Formula	Symmetry	Theory	Shear modulus (Hill average) [GPa]	Young's modulus (Hill average) [GPa]	Poisson's ratio (Hill average)	Longitudinal speed of sound in a polycrystal [km/s]	Transverse speed of sound in a polycrystal [km/s]	Elastic Debye temperature [K]
RbCuZnS2	Cmme	PET-OMAD-S (machine-learned potential)	11.19	29.21	0.305	3.109	1.647	194.3